Relaxed structures from a DFT study of these cases, among others:
- MoO2Cl2 adsorbed on a full inhibitor layer of butanethiol (bound by BuSH → C4H9S* + ½ H2; 6.1 per nm²) on bare W(110)
- the reaction [C4H9S]* + MoO2Cl2 → Cl* + [C4H9S]MoO2Cl* at a full inhibitor layer of butanethiol (bound by BuSH → C4H9S* + ½ H2; 6.1 per nm²) on bare W(110)
- the reaction MoO2Cl2 → MoO2Cl* + Cl* at a full inhibitor layer of butanethiol (bound by BuSH → C4H9S* + ½ H2; 6.1 per nm²) on bare W(110)
- the reaction MoO2Cl2 → MoOCl2* + O* at a full inhibitor layer of butanethiol (bound by BuSH → C4H9S* + ½ H2; 6.1 per nm²) on bare W(110)
- MoO2Cl2 adsorbed on a full inhibitor layer of butanethiol (bound by BuSH → C4H9S* + ½ H2; 6.1 per nm²), less one molecule per cell, on bare W(110)
- the reaction MoO2Cl2 → MoOCl2* + O* at a full inhibitor layer of butanethiol (bound by BuSH → C4H9S* + ½ H2; 6.1 per nm²), less one molecule per cell, on bare W(110)
- the reaction MoO2Cl2 → MoO2Cl2* (between the inhibitors) at a full inhibitor layer of butanethiol (bound by BuSH → C4H9S* + ½ H2; 6.1 per nm²), less one molecule per cell, on bare W(110)
- the reaction MoO2Cl2 → MoO2Cl* + Cl* at a full inhibitor layer of butanethiol (bound by BuSH → C4H9S* + ½ H2; 6.1 per nm²), less one molecule per cell, on bare W(110)

They can include metastable forms and reference structures, such as a clean host or a free molecule. Learned potentials proposed many of the starting structures, and made any amorphous part.

A slab (C36Cl2H81MoO2S9W84), relaxed in r2SCAN+rVV10 with the first 42 atoms held:
215
Lattice="12.9382 0 0 -5.9863 11.47 0 0 0 32.5" pbc="T T F"
W 3.862 0.273 6
W 11.586 0.819 6
W 6.373 1.365 6
W 1.159 1.912 6
W 8.883 2.458 6
W 3.669 3.004 6
W -1.545 3.55 6
W 6.179 4.096 6
W 0.965 4.643 6
W 8.69 5.189 6
W 3.476 5.735 6
W -1.738 6.281 6
W 5.986 6.827 6
W 0.772 7.374 6
W 8.497 7.92 6
W 3.283 8.466 6
W -1.931 9.012 6
W 5.793 9.558 6
W 0.579 10.104 6
W -4.635 10.651 6
W 3.09 11.197 6
W 0 0 8.235
W 7.724 0.546 8.235
W 2.51 1.092 8.235
W 10.235 1.639 8.235
W 5.021 2.185 8.235
W -0.193 2.731 8.235
W 7.531 3.277 8.235
W 2.317 3.823 8.235
W 10.042 4.37 8.235
W 4.828 4.916 8.235
W -0.386 5.462 8.235
W 7.338 6.008 8.235
W 2.124 6.554 8.235
W -3.09 7.101 8.235
W 4.635 7.647 8.235
W -0.579 8.193 8.235
W 7.145 8.739 8.235
W 1.931 9.285 8.235
W -3.283 9.832 8.235
W 4.441 10.378 8.235
W -0.772 10.924 8.235
W 3.867 0.269 10.443
W 6.39 1.355 10.449
W 3.712 2.989 10.426
W -1.761 6.287 10.432
W 1.141 1.897 10.497
W 8.878 2.446 10.484
W -1.53 3.572 10.493
W 6.182 4.083 10.45
W 0.979 4.647 10.467
W 8.69 5.197 10.484
W 3.48 5.721 10.487
W 5.99 6.822 10.46
W 0.751 7.353 10.48
W 8.486 7.924 10.471
W 3.262 8.451 10.454
W -1.95 9.006 10.474
W 5.789 9.588 10.455
W 0.579 10.108 10.462
W -4.654 10.645 10.492
W 3.083 11.189 10.495
W 11.588 0.834 10.556
W 2.558 1.112 12.586
W 5.063 2.177 12.626
W 2.431 3.708 12.598
W 7.273 5.932 12.597
W 4.631 7.637 12.558
W -0.635 8.244 12.621
W -3.285 9.863 12.637
W -0.766 10.913 12.643
W 7.719 0.516 12.743
W 10.272 1.681 12.697
W -0.108 2.886 12.708
W 7.56 3.241 12.678
W 10.013 4.389 12.659
W -0.562 5.563 12.711
W 2.124 6.445 12.685
W 7.076 8.73 12.694
W 1.852 9.12 12.668
W 4.391 10.265 12.674
W 4.851 4.888 12.751
W -3.139 7.12 12.767
W -5.946 11.442 12.947
O 9.493 0.293 13.992
S 1.018 4.667 14.279
S 11.963 1.581 14.43
S 8.039 7.373 14.429
S 3.875 6.512 14.495
S -4.025 11.26 14.523
S 4.335 3.332 14.644
S -1.476 6.981 14.606
S 9.009 3.391 14.702
O 1.922 8.689 14.729
Cl 5.965 9.945 14.721
S 0.415 11.276 14.738
Mo 2.523 10.376 14.972
H 4.374 8.449 15.849
H 0.055 8.465 15.805
H 3.553 0.858 15.923
H 5.39 1.589 15.918
H 2.042 1.748 15.908
H 6.389 3.467 15.941
H 5.565 5.022 15.875
H -4.016 8.976 15.918
H -1.634 9.005 15.91
C 2.474 0.751 16.029
C 5.422 3.957 16.046
C 1.376 5.166 16.039
H 9.756 5.253 16.032
H 1.188 6.24 16.025
C -0.967 8.145 16.017
C 8.91 4.57 16.147
H 2.451 5.003 16.077
H 7.98 5.135 16.069
C 4.415 7.385 16.069
C 8.579 7.958 16.115
C 6.155 0.881 16.216
C -0.907 1.828 16.234
H 5.464 7.101 16.152
H 7.099 1.42 16.331
H -1.225 2.864 16.347
H -3.497 7.327 16.308
H 0.15 1.753 16.479
H 10.15 1.036 16.897
H 5.46 11.331 16.91
C 11.213 0.908 17.109
H 0.866 3.38 17.088
H -0.414 4.586 17.084
H 6.796 8.619 17.145
C 0.67 4.448 17.161
H 2.618 7.504 17.213
C 2.088 0.059 17.319
H 7.149 6.904 17.335
C 3.626 7.096 17.328
C 7.607 7.897 17.275
H -4.955 11.232 17.293
H 9.898 3.155 17.418
C 4.755 3.685 17.378
C 9.006 3.784 17.443
H 3.743 4.098 17.371
H -0.364 6.644 17.416
C -1.091 7.452 17.361
Cl 2.722 10.27 17.365
H -3.324 10.599 17.391
H 0.259 10.569 17.393
C 5.805 0.089 17.464
H 4.619 2.61 17.519
H 8.161 3.089 17.515
H 3.532 6.024 17.496
H -2.07 6.974 17.461
H -1.263 11.415 17.528
H 5.751 5.318 18.344
H 4.605 8.739 18.313
H 1.765 1.834 18.494
C 5.546 4.262 18.545
C 1.156 4.919 18.534
C -0.87 8.398 18.536
H 0.133 8.828 18.456
H -4.099 9.157 18.506
H -1.567 9.239 18.455
C 2.355 0.912 18.557
H 7.396 0.955 18.596
H 3.401 1.233 18.563
C 11.518 1.239 18.57
H 6.52 3.771 18.582
H 9.962 5.285 18.642
H 1.146 6.011 18.586
C 4.286 7.723 18.557
C 8.364 8.178 18.577
C 6.329 0.756 18.736
H -0.348 1.095 18.738
H 11.338 2.306 18.739
H 2.202 4.629 18.655
C 9.056 4.67 18.684
H 8.213 5.368 18.666
H -3.761 7.456 18.669
H 5.19 7.164 18.803
H 5.848 1.726 18.874
H 4.915 10.82 19.442
H 9.659 0.588 19.483
H 2.479 8.371 19.549
C 10.732 0.421 19.583
H -0.72 4.601 19.579
H 0.401 3.244 19.691
C 0.337 4.334 19.675
C 3.363 7.767 19.767
C 7.51 8.13 19.836
H 6.685 8.845 19.789
C 2.05 0.18 19.858
C 4.853 4.121 19.893
H 3.913 4.675 19.916
C -1.027 7.734 19.896
H 0.726 10.46 19.927
H -4.969 11.29 19.884
C 9.033 3.882 19.987
H 7.079 7.137 19.989
H -2.004 7.252 19.999
H -3.286 10.779 19.976
C 0.15 11.386 19.989
H 4.623 3.074 20.115
H 9.895 3.217 20.067
H 8.137 3.258 20.054
H 3.026 6.767 20.051
H -0.265 6.97 20.056
H -0.901 11.119 20.133
H 11.026 0.682 20.603
H 0.687 4.703 20.641
H 3.864 8.206 20.633
H 2.202 0.828 20.723
H 5.479 4.501 20.704
H 8.112 8.369 20.715
H -0.932 8.466 20.701
H 6.466 0.456 20.879
H 9.043 4.546 20.854

A slab (C36Cl2H81MoO2S9W84, net moment 0.9 μB), relaxed in r2SCAN+rVV10 with the first 42 atoms held:
215
Lattice="12.9382 0 0 -5.9863 11.47 0 0 0 32.5" pbc="T T F"
W 3.862 0.273 6
W 11.586 0.819 6
W 6.373 1.365 6
W 1.159 1.912 6
W 8.883 2.458 6
W 3.669 3.004 6
W -1.545 3.55 6
W 6.179 4.096 6
W 0.965 4.643 6
W 8.69 5.189 6
W 3.476 5.735 6
W -1.738 6.281 6
W 5.986 6.827 6
W 0.772 7.374 6
W 8.497 7.92 6
W 3.283 8.466 6
W -1.931 9.012 6
W 5.793 9.558 6
W 0.579 10.104 6
W -4.635 10.651 6
W 3.09 11.197 6
W 0 0 8.235
W 7.724 0.546 8.235
W 2.51 1.092 8.235
W 10.235 1.639 8.235
W 5.021 2.185 8.235
W -0.193 2.731 8.235
W 7.531 3.277 8.235
W 2.317 3.823 8.235
W 10.042 4.37 8.235
W 4.828 4.916 8.235
W -0.386 5.462 8.235
W 7.338 6.008 8.235
W 2.124 6.554 8.235
W -3.09 7.101 8.235
W 4.635 7.647 8.235
W -0.579 8.193 8.235
W 7.145 8.739 8.235
W 1.931 9.285 8.235
W -3.283 9.832 8.235
W 4.441 10.378 8.235
W -0.772 10.924 8.235
W 3.868 0.268 10.445
W 6.391 1.355 10.448
W 3.713 2.988 10.426
W -1.761 6.287 10.432
W 1.142 1.897 10.497
W 8.877 2.445 10.485
W -1.53 3.572 10.494
W 6.182 4.083 10.45
W 0.978 4.647 10.468
W 8.69 5.197 10.485
W 3.479 5.721 10.486
W 5.991 6.823 10.459
W 0.752 7.354 10.48
W 8.486 7.923 10.47
W 3.265 8.451 10.451
W -1.952 9.007 10.473
W 5.79 9.588 10.457
W 0.578 10.109 10.46
W -4.654 10.644 10.493
W 3.085 11.189 10.496
W 11.588 0.834 10.557
W 2.557 1.113 12.585
W 5.067 2.179 12.626
W 2.433 3.707 12.597
W 7.272 5.931 12.597
W 4.629 7.635 12.561
W -0.641 8.247 12.616
W -3.287 9.864 12.637
W -0.769 10.917 12.643
W 7.723 0.502 12.746
W 10.271 1.679 12.697
W -0.108 2.888 12.713
W 7.561 3.241 12.678
W 10.014 4.389 12.661
W 4.851 4.888 12.748
W -0.567 5.566 12.711
W 2.124 6.444 12.681
W 7.072 8.731 12.698
W 1.854 9.126 12.665
W 4.393 10.263 12.682
W -3.141 7.119 12.767
W -5.945 11.447 12.948
O 9.472 0.291 13.983
S 1.015 4.668 14.271
S 11.957 1.58 14.433
S 8.04 7.371 14.429
S 3.869 6.514 14.498
S -4.023 11.262 14.523
S 4.336 3.336 14.644
S -1.479 6.988 14.607
S 9.01 3.392 14.704
O 1.88 8.675 14.709
Cl 5.981 9.945 14.716
S 0.389 11.298 14.752
Mo 2.501 10.355 14.983
H 0.043 8.483 15.8
H 4.354 8.459 15.849
H 3.551 0.879 15.917
H 5.403 1.629 15.933
H 2.031 1.752 15.905
H 6.395 3.488 15.929
H 5.564 5.038 15.862
H -4.019 8.979 15.915
H -1.65 9.01 15.91
C 2.474 0.761 16.026
C 5.426 3.973 16.038
C 1.37 5.158 16.031
H 9.759 5.259 16.024
H 1.191 6.234 16.019
C -0.975 8.156 16.015
C 8.915 4.575 16.147
H 2.443 4.985 16.074
H 7.984 5.138 16.072
C 4.402 7.394 16.071
C 8.576 7.962 16.115
C 6.161 0.913 16.224
C -0.92 1.805 16.242
H 5.453 7.117 16.155
H 7.114 1.439 16.329
H -3.499 7.331 16.311
H -1.226 2.843 16.365
H 0.135 1.714 16.492
H 10.124 1.034 16.893
H 5.417 11.309 16.899
C 11.184 0.888 17.105
H 0.833 3.372 17.064
C 0.651 4.441 17.145
H -0.431 4.594 17.065
H 6.792 8.625 17.14
H 2.604 7.502 17.214
C 2.097 0.065 17.317
H 7.146 6.911 17.336
C 3.614 7.097 17.328
C 7.603 7.904 17.274
H -4.94 11.218 17.289
H 9.915 3.17 17.42
C 4.768 3.706 17.375
C 9.019 3.795 17.445
H 3.756 4.119 17.374
H -0.357 6.659 17.412
C -1.088 7.463 17.36
Cl 2.704 10.246 17.374
H -3.297 10.617 17.395
H 0.249 10.599 17.401
C 5.81 0.126 17.476
H 4.632 2.631 17.522
H 8.178 3.095 17.522
H 3.521 6.023 17.489
H -2.064 6.982 17.468
H -1.26 11.466 17.546
H 5.786 5.336 18.321
H 4.599 8.73 18.325
H 0.14 8.843 18.446
H 1.726 1.833 18.489
C 5.567 4.286 18.535
C 1.139 4.898 18.522
C -0.862 8.413 18.532
H -4.107 9.17 18.502
H -1.561 9.253 18.454
C 2.343 0.929 18.553
H 7.417 0.977 18.598
C 11.494 1.204 18.569
H 3.379 1.28 18.556
H 6.534 3.783 18.579
H 2.179 4.587 18.646
H 9.973 5.302 18.638
H 1.147 5.99 18.578
C 4.27 7.716 18.563
C 8.358 8.191 18.575
C 6.349 0.783 18.746
H -0.375 1.039 18.737
H 11.336 2.274 18.742
C 9.069 4.684 18.683
H 8.224 5.379 18.665
H -3.765 7.47 18.672
H 5.168 7.149 18.816
H 5.876 1.755 18.895
H 4.855 10.798 19.442
H 9.623 0.589 19.483
H 2.463 8.38 19.546
C 10.694 0.401 19.582
H -0.747 4.608 19.557
H 0.351 3.233 19.672
C 0.304 4.323 19.657
C 3.338 7.764 19.767
C 7.501 8.145 19.832
H 6.674 8.857 19.779
C 2.06 0.191 19.855
C 4.869 4.171 19.883
H 3.939 4.742 19.896
C -1.012 7.749 19.894
H 0.745 10.475 19.919
H -4.949 11.277 19.886
C 9.052 3.899 19.988
H 2.986 6.766 20.043
H -0.255 6.978 20.045
H 7.071 7.151 19.987
H -1.991 7.275 20.005
H -3.255 10.806 19.972
C 0.176 11.405 19.995
H 4.62 3.131 20.115
H 9.915 3.235 20.066
H 8.156 3.275 20.061
H -0.875 11.144 20.146
H 10.993 0.657 20.602
H 0.654 4.684 20.627
H 3.838 8.191 20.639
H 2.2 0.843 20.72
H 5.499 4.55 20.691
H 8.098 8.389 20.713
H -0.902 8.479 20.698
H 6.505 0.466 20.886
H 9.065 4.565 20.854

A slab (C36H81S9W84), relaxed in r2SCAN+rVV10 with the first 42 atoms held:
210
Lattice="12.9382 0 0 -5.9863 11.47 0 0 0 27.5" pbc="T T F"
W 3.862 0.273 6
W 11.586 0.819 6
W 6.373 1.365 6
W 1.159 1.912 6
W 8.883 2.458 6
W 3.669 3.004 6
W -1.545 3.55 6
W 6.179 4.096 6
W 0.965 4.643 6
W 8.69 5.189 6
W 3.476 5.735 6
W -1.738 6.281 6
W 5.986 6.827 6
W 0.772 7.374 6
W 8.497 7.92 6
W 3.283 8.466 6
W -1.931 9.012 6
W 5.793 9.558 6
W 0.579 10.104 6
W -4.635 10.651 6
W 3.09 11.197 6
W 0 0 8.235
W 7.724 0.546 8.235
W 2.51 1.092 8.235
W 10.235 1.639 8.235
W 5.021 2.185 8.235
W -0.193 2.731 8.235
W 7.531 3.277 8.235
W 2.317 3.823 8.235
W 10.042 4.37 8.235
W 4.828 4.916 8.235
W -0.386 5.462 8.235
W 7.338 6.008 8.235
W 2.124 6.554 8.235
W -3.09 7.101 8.235
W 4.635 7.647 8.235
W -0.579 8.193 8.235
W 7.145 8.739 8.235
W 1.931 9.285 8.235
W -3.283 9.832 8.235
W 4.441 10.378 8.235
W -0.772 10.924 8.235
W 3.859 0.281 10.45
W 6.383 1.361 10.445
W 3.696 3.004 10.443
W 11.585 0.813 10.467
W 1.155 1.895 10.475
W 8.884 2.478 10.466
W -1.549 3.555 10.497
W 6.17 4.102 10.482
W 0.977 4.634 10.462
W 8.694 5.185 10.464
W 3.475 5.729 10.484
W -1.736 6.298 10.474
W 5.986 6.825 10.482
W 0.744 7.346 10.488
W 8.493 7.913 10.468
W 3.267 8.457 10.471
W -1.916 9.015 10.477
W 5.8 9.575 10.481
W 0.578 10.089 10.461
W -4.635 10.638 10.469
W 3.105 11.222 10.467
W 7.7 0.538 12.583
W 2.514 1.104 12.616
W -0.226 2.691 12.621
W 7.522 3.285 12.634
W 2.29 3.795 12.608
W 10.039 4.377 12.638
W -3.084 7.111 12.616
W 4.614 7.668 12.643
W 1.94 9.309 12.574
W -3.32 9.806 12.608
W -0.753 10.976 12.637
W 5.008 2.158 12.667
W 4.809 4.898 12.746
W 7.315 6.019 12.669
W 2.129 6.574 12.69
W 7.139 8.705 12.701
W 4.403 10.328 12.656
W 10.215 1.65 12.77
W -0.359 5.482 12.795
W -0.572 8.247 12.795
W 6.958 11.437 12.764
S 0.749 3.991 14.445
S 11.216 0.169 14.478
S 9.15 3.033 14.513
S -1.468 6.705 14.537
S -4.194 11.101 14.503
S 3.594 6.59 14.619
S 4.533 3.333 14.696
S 6.923 7.311 14.737
S -0.766 9.897 14.772
H 6.908 0.05 15.329
H 1.564 9.881 15.537
H 9.093 6.772 15.59
H 3.209 8.736 15.603
H 3.454 0.903 15.715
C 0.7 10.524 15.732
H 6.429 4.391 15.796
H 10.059 4.821 15.886
C 2.446 0.574 15.981
H 6.434 2.628 16.021
H 11.007 3.323 15.966
C 5.809 3.525 16.041
C 9.998 3.74 16.027
C 8.292 7.393 15.983
C 3.669 7.827 15.999
H -4.281 8.422 16.037
H 1.796 1.448 16.064
H 2.372 3.561 16.099
H 0.059 7.785 16.056
H 4.737 8.007 16.135
H 5.543 9.998 16.144
C 1.47 4.173 16.153
H 1.797 5.214 16.166
C -0.657 6.979 16.213
C 5.026 10.96 16.185
H 3.955 10.781 16.303
H -0.12 6.051 16.39
H 12.632 0.575 17.072
H 7.054 6.078 17.14
H 1.963 7.142 17.124
H -2.17 8.206 17.111
H -2.902 10.319 17.069
H 11.072 1.364 17.232
C 0.356 10.61 17.209
C -3.553 11.186 17.229
C 11.57 0.391 17.267
H 9.057 2.298 17.316
C 9.276 3.372 17.307
C 5.043 3.677 17.344
H 8.311 3.883 17.336
H -0.339 4.343 17.338
H 4.449 4.598 17.294
H -2.427 6.484 17.283
C 7.775 6.884 17.322
C -1.658 7.259 17.309
C 3.03 7.335 17.281
H -0.676 10.965 17.316
H 0.396 2.754 17.375
H 4.313 2.86 17.414
C 0.624 3.826 17.359
H -4.56 10.789 17.407
H 7.142 1.087 17.584
H 3.484 6.38 17.568
H 6.336 8.442 17.574
H 0.381 9.608 17.653
H 2.323 11.277 17.803
H 8.594 6.435 17.899
C 7.262 0.075 17.984
C 7.12 7.961 18.17
H 2.658 9.248 18.183
H 3.885 0.929 18.253
C 3.199 8.328 18.426
H 7.86 8.74 18.388
C 2.9 0.494 18.457
H 11.034 3.167 18.521
C 10.099 3.735 18.539
H 10.394 4.787 18.478
H 4.253 8.607 18.501
H 2.227 1.344 18.624
H 6.513 2.787 18.647
H 2.37 3.728 18.612
C 5.888 3.684 18.613
C 1.396 4.23 18.619
H 6.578 4.533 18.591
H 1.615 5.3 18.558
H 5.852 10.23 18.631
C 5.409 11.229 18.647
C -1.04 7.28 18.705
H -0.413 6.392 18.839
H -0.369 8.14 18.798
H 4.342 11.085 18.847
H 5.745 6.691 19.263
C 6.971 0.058 19.478
C 6.535 7.42 19.466
H 0.153 0.721 19.583
H -2.791 8.16 19.64
H -2.25 10.321 19.586
H 5.937 0.354 19.675
H 1.663 7.52 19.734
C -3.007 11.101 19.707
C 12.026 0.562 19.772
H -2.684 6.415 19.836
C -2.095 7.335 19.805
C 2.722 7.785 19.766
H 11.556 1.541 19.879
H 9.063 2.439 19.93
H 4.37 2.889 19.945
C 9.373 3.484 19.852
C 5.034 3.756 19.872
C 0.681 3.935 19.929
H 8.476 4.101 19.933
H 4.404 4.65 19.869
H 1.125 10.525 19.891
H -3.962 10.608 19.911
H 7.621 0.739 20.031
H -0.3 4.417 19.967
H 3.278 6.884 20.041
H 0.527 2.865 20.068
H 7.305 6.915 20.058
H 6.105 8.211 20.086
H 3.246 0.218 20.589
H 2.861 8.516 20.566
H 11.934 0.043 20.729
H 10.013 3.706 20.71
H 5.649 3.784 20.775
H 1.263 4.3 20.778
H -1.642 7.471 20.789

A slab (C36Cl2H81MoO2S9W84), relaxed in r2SCAN+rVV10 with the first 42 atoms held:
215
Lattice="12.9382 0 0 -5.9863 11.47 0 0 0 32.5" pbc="T T F"
W 3.862 0.273 6
W 11.586 0.819 6
W 6.373 1.365 6
W 1.159 1.912 6
W 8.883 2.458 6
W 3.669 3.004 6
W -1.545 3.55 6
W 6.179 4.096 6
W 0.965 4.643 6
W 8.69 5.189 6
W 3.476 5.735 6
W -1.738 6.281 6
W 5.986 6.827 6
W 0.772 7.374 6
W 8.497 7.92 6
W 3.283 8.466 6
W -1.931 9.012 6
W 5.793 9.558 6
W 0.579 10.104 6
W -4.635 10.651 6
W 3.09 11.197 6
W 0 0 8.235
W 7.724 0.546 8.235
W 2.51 1.092 8.235
W 10.235 1.639 8.235
W 5.021 2.185 8.235
W -0.193 2.731 8.235
W 7.531 3.277 8.235
W 2.317 3.823 8.235
W 10.042 4.37 8.235
W 4.828 4.916 8.235
W -0.386 5.462 8.235
W 7.338 6.008 8.235
W 2.124 6.554 8.235
W -3.09 7.101 8.235
W 4.635 7.647 8.235
W -0.579 8.193 8.235
W 7.145 8.739 8.235
W 1.931 9.285 8.235
W -3.283 9.832 8.235
W 4.441 10.378 8.235
W -0.772 10.924 8.235
W 8.838 2.476 10.437
W 3.687 3 10.45
W 8.49 7.917 10.448
W -4.612 10.625 10.434
W 3.877 0.271 10.463
W 11.58 0.836 10.453
W 6.369 1.353 10.464
W 1.15 1.883 10.496
W -1.544 3.553 10.499
W 6.154 4.101 10.46
W 0.964 4.622 10.486
W 8.675 5.198 10.451
W 3.47 5.725 10.519
W -1.74 6.298 10.461
W 5.982 6.81 10.496
W 0.762 7.348 10.512
W 3.313 8.439 10.456
W -1.911 9.015 10.466
W 5.801 9.578 10.49
W 0.582 10.102 10.456
W 3.097 11.216 10.488
W 2.574 1.08 12.626
W 7.487 3.312 12.621
W 2.258 3.733 12.627
W 10.006 4.452 12.611
W -3.068 7.11 12.621
W 1.994 9.284 12.559
W -3.249 9.775 12.585
W 4.507 10.484 12.642
W 10.035 1.76 12.659
W 5.004 2.176 12.652
W -0.272 2.614 12.685
W 7.296 6.018 12.665
W 4.59 7.707 12.724
W 7.17 8.691 12.671
W -0.743 10.932 12.741
W -5.816 11.329 12.701
W 7.655 0.528 12.755
W 4.761 4.922 12.786
W -0.457 5.39 12.786
W 2.072 6.482 12.759
W -0.538 8.176 12.771
O 3.622 9.207 13.889
O 1.172 8.013 13.99
S 11.464 0.698 14.208
S 0.698 4.007 14.427
S 9.063 3.334 14.493
S -1.566 6.729 14.542
S -4.209 11.139 14.482
S 3.742 6.362 14.559
S 4.381 3.285 14.687
S 7.014 7.388 14.727
Mo 1.065 10.011 14.731
Cl 7.917 0.681 15.233
S -1.101 10.661 15.195
H 6.486 3.189 15.922
H 5.828 4.828 15.871
H -4.242 8.72 15.886
C 11.137 0.886 15.997
H 10.109 1.237 15.987
H 2.302 1.444 16.036
H 9.076 6.998 15.962
H 0.055 7.681 16.036
H 3.983 8.202 16.043
C 1.648 0.572 16.112
H 0.622 0.926 16.117
H 5.769 1.255 16.054
C 5.577 3.78 16.05
C 9.24 4.237 16.128
H 10.211 4.732 16.074
H 8.452 4.992 16.076
C 8.274 7.729 16.057
H -1.526 8.463 16.137
H 2.169 4.107 16.242
C 1.11 4.366 16.194
C 4.1 7.133 16.224
C -1.014 7.5 16.153
H 11.777 1.706 16.32
H 1.018 5.45 16.26
C 5.019 0.566 16.418
H 4.062 1.075 16.363
H 5.154 6.912 16.378
H 4.579 10.36 16.537
H 6.284 10.709 16.814
C 5.278 11.133 16.872
Cl 1.794 9.431 16.971
H 0.417 2.581 17.164
H -0.75 3.893 17.193
H 2.195 6.914 17.189
H -3.066 10.69 17.208
H 8.154 2.83 17.347
C 0.318 3.66 17.273
C -4.039 11.177 17.32
H 9.885 2.601 17.37
C 9.108 3.365 17.361
C 4.915 3.571 17.402
H 3.874 3.902 17.351
H -2.346 6.414 17.445
H 7.06 6.619 17.423
C 3.243 6.676 17.382
C -1.314 6.766 17.438
C 7.533 7.608 17.383
H 6.707 8.331 17.407
H -4.774 10.37 17.378
H 3.319 5.6 17.534
H -0.682 5.885 17.544
H 4.86 2.51 17.635
C 5.322 0.061 17.837
H 7.445 0.424 17.839
H -0.591 10.44 17.834
C 10.937 0.097 18.308
H 9.854 0.234 18.394
H 5.59 5.361 18.376
H 3.681 8.473 18.431
H 4.481 0.308 18.49
C 6.589 0.615 18.486
H 11.386 1.083 18.488
H 2.593 1.383 18.499
H -0.077 8.146 18.522
H -1.774 8.551 18.535
C 1.906 0.534 18.603
H 6.507 1.701 18.594
H 6.666 3.997 18.562
C 9.238 4.177 18.648
C 5.612 4.283 18.551
H 8.507 4.991 18.647
H 9.226 7.071 18.582
C -1.077 7.711 18.62
C 8.396 7.776 18.627
H -4.088 8.769 18.637
H 0.907 0.97 18.703
H 1.882 3.694 18.742
C 0.853 4.059 18.651
H 10.221 4.658 18.665
H 0.919 5.15 18.713
C 3.675 7.406 18.653
H 4.703 7.129 18.911
H 4.971 9.633 19.293
H 6.526 10.456 19.278
C 5.45 10.607 19.374
H 1.742 7.506 19.61
H 0.977 10.369 19.739
H -0.039 2.443 19.806
C 0.013 3.533 19.807
H -1.01 3.911 19.753
C 2.753 7.157 19.837
H -2.777 10.727 19.791
C 0.842 11.448 19.847
H 9.789 2.505 19.916
H 8.069 2.879 19.94
C 9.066 3.325 19.898
C 4.981 3.957 19.897
H 3.921 4.221 19.905
H 7.219 6.523 19.949
C 7.622 7.54 19.917
C -3.746 11.225 19.871
C -1.228 7.052 19.984
H 6.779 8.227 20.011
H 5.055 2.887 20.113
H 2.693 6.096 20.09
H -0.481 6.27 20.132
H -2.213 6.595 20.108
H -4.491 10.456 20.08
H 7.723 0.38 20.33
H 5.256 10.993 20.378
H 5.982 0.146 20.521
H 2.278 0.42 20.736
H 5.464 4.498 20.714
H 3.097 7.69 20.726
H 0.429 3.843 20.768
H 9.207 3.917 20.805
H 8.261 7.671 20.793
H -1.1 7.784 20.785
